DFT results

An O atom (bonded to 1 In, 2 Ga and 1 Zn; 2.93 Å from the defect) at an O vacancy holding two H (charge +2; as one H on metal and a hydroxyl; the missing O was bonded to 2 Ga and 1 Zn; nearest metals Ga at 1.8 Å, Ga at 1.9 Å, Zn at 2.5 Å, Zn at 3.9 Å and Ga at 3.9 Å) in non-crystalline InGaZnO4 was studied in LAK on r2SCAN geometries (remark: such values missed their lab check; a learned potential made the glass), where its quadrupole coupling C_Q of ¹⁷O equals 2.94 MHz.